{"compound": "4H-SiC(0001), with one H on each top Si atom, after adsorbing 6.1 HCl per nm²", "system": "removal of one surface atom as CCl4(g), 0.98 nm² supercell", "method": "HSE06//r²SCAN+rVV10", "remark": "not checked against measurements; a rebuilt layer, which a real surface needn't reach; an upper bound; on the hexagonally stacked one of this polytype's two terraces", "removal energy at the easiest site found, with any ligands taken from the surface [eV]": 7.26}
{"compound": "bare Ru(0001) surface", "system": "O atom (in CH2O; bonded to C, and to 2 Ru of the surface) of the adsorbed product of the step OMe* → H2C=O* + H* (earlier: OMe is adsorbed alone), θ = 0.99 nm⁻²", "method": "r²SCAN+rVV10", "remark": "the product may have lower forms", "d(O–C) [Å]": 1.40, "d(O–Ru_surf) [Å]": 2.12, "height relative to the topmost heavy atom of the surface before adsorption [Å]": 1.7}
{"compound": "polar Pca2₁ HfO₂ containing La on 18.8% of cation sites together with compensating O-site vacancies on 4.69% of O sites", "system": "stress-free, Hf₂₆La₆O₆₁ SQS supercell, one configuration", "method": "r²SCAN+rVV10", "remark": "the polar phase is strongly distorted", "CN_eff(La)": 7.1, "mean bond length at La sites [Å]": 2.432, "CN_eff(Hf)": 6.5, "mean bond length at Hf sites [Å]": 2.129, "CN_eff(O)": 3.2, "mean bond length at O sites [Å]": 2.153}
{"compound": "bare W(110) surface", "system": "Al atom (in AlCl; bonded to Cl, and to 4 W of the surface) of reacted AlCl3 (split into AlCl (on W) and 2 × Cl (on W)), θ = 0.88 nm⁻²", "method": "r²SCAN ΔSCF on r²SCAN+rVV10 geometries", "remark": "its lab check passed, but had no case like this; its calibration, in a metal, may not carry over; other products may be lower", "Al 2p3/2 binding energy (referenced to the Fermi level, calibrated to one measured line) [eV]": 72.45}
{"compound": "wurtzite GaN", "space_group": "P63mc", "system": "Sb on Ga's site, charge +2, atom: Ga with 4 N at 1.92 to 2.01 Å, 3.3 Å from the defect", "method": "r2SCAN", "Ga Bader charge q (ground state) [e]": 1.62, "Bader charge difference Δq of Ga (defective minus pristine crystal) [e]": 0.01}
{"compound": "NiAl (nickel monoaluminide)", "space_group": "Pm3̄m", "system": "freestanding 1.73 nm (111) film, 21 atomic planes, top and bottom surfaces terminated by aluminum", "method": "r2SCAN", "density of states at the Fermi level [states/(eV atom)]": 0.418}
{"compound": "ligand-exchange pathway from CrO₂Cl₂ + BH₃ to CrH(O)₂Cl + BH₂Cl in the gas phase", "method": "PBE0-D3(BJ)//ωB97X-D3(BJ)", "remark": "not checked against measurements", "enthalpy of the singlet transition state for step 1 of 2 relative to the separated reactants at 298 K [kJ mol⁻¹]": -20.7}
{"compound": "monoclinic hafnium dioxide", "system": "Nᵢ-Hᵢ, charge +1, spin 1/2, about C1 symmetry, nucleus: Hf with 7 O at 2.03 to 2.30 Å and 1 N at 2.86 Å, 2.86 Å from the atom with the most spin", "method": "HSE06", "remark": "this charge is never the stable one; the isotropic part lacks core polarization", "principal component of A(¹⁷⁷Hf) with the smallest absolute value [MHz]": 12.4, "¹⁷⁷Hf A-tensor eigenvalue of intermediate magnitude [MHz]": 12.9, "largest-magnitude principal value of the ¹⁷⁷Hf hyperfine tensor [MHz]": 17.1}
{"compound": "C15 LuIr₂", "system": "crystal structure from r2SCAN", "method": "LAK + Boltzmann transport with a constant mean free path", "remark": "the same calculation in r2SCAN missed its lab check; the mean Hall coefficient's sign depends on the scattering that is assumed", "weak-field ordinary Hall coefficient at 295 K [×10⁻¹⁰ m³/C]": 3.77}
{"compound": "tetragonal barium titanium oxide", "space_group": "P4mm", "system": "point defect Ga(Ti), chemical potentials referenced to the elemental phases", "method": "r²SCAN with HSE06 band edges", "remark": "the perfect host is probably unstable at 0 K; not checked against measurements", "defect formation energy E^f for a mid-gap Fermi level [eV]": 5.12, "favored charge state for the Fermi level at the gap center [e]": -1}
{"compound": "tetragonal perovskite lead titanium oxide", "system": "point defect Cr(Ti)", "method": "DD-RSH-CAM", "remark": "a further charge may be stable; a charge may not be stable; this method missed its lab check", "most positive stable charge [e]": 1}
{"compound": "RhSi", "space_group": "P213", "system": "free-standing 0.86 nm diameter [110] nanowire, 30 atoms per repeat, as Rh15Si15", "method": "RPBE on rescaled r²SCAN geometries", "remark": "not checked against measurements", "excess energy with respect to bulk at 0 K [eV per atom]": 0.634, "effective surface energy γ_eff at 0 K (excess energy per nominal area) [J/m²]": 1.66}